Simulation summary

compound	symmetry	theory	result
La2Ba2Se5	Cmce, orthorhombic	r2SCAN+rVV10	average atomic basin volume of barium from Bader analysis 27.7 Å3; average atomic basin volume of lanthanum from Bader analysis 21.6 Å3; average atomic basin volume of selenium from Bader analysis 34.6 Å3
Ce2Na3Cl8	C2/m, monoclinic	r2SCAN+U	spontaneous magnetization 0.094 T; Fermi-level spin polarization 100 %
Hf3ZrCN3	Pm-3m	r²SCAN	elastic modulus c11 575 GPa; elastic modulus c12 117 GPa; elastic modulus c44 160 GPa
Bi3Sr	Immm, orthorhombic	r2SCAN+rVV10	reflectivity for light of wavelength 450 nm 61 %; reflectivity for light of wavelength 550 nm 67 %; reflectivity for light of wavelength 633 nm 67 %; reflectivity for light of wavelength 650 nm 68 %
C10H17Br2N3	P21, monoclinic	r2SCAN+rVV10	average atomic basin volume of carbon from Bader analysis 9.2 Å3; average atomic basin volume of hydrogen from Bader analysis 5.5 Å3; average atomic basin volume of nitrogen from Bader analysis 12.6 Å3; average atomic basin volume of bromine from Bader analysis 41.1 Å3
NbYSrBaO6	F-43m, cubic	r²SCAN	ρ 5.63 g/cm^3
Al2Pt3Ni	Cmmm, orthorhombic	r²SCAN	density of states at the Fermi level 0.38 per eV per atom
Ni4Y2AsP3	P-4m2, tetragonal	r²SCAN	computed energy gap 0.00 eV